Simulation summary

Task: estimate the PET-MAD-S 1.6 (machine-learned potential) result for rhombohedral InGa2P3 (R3).
Answer: volume per atom 22.0 Å³/atom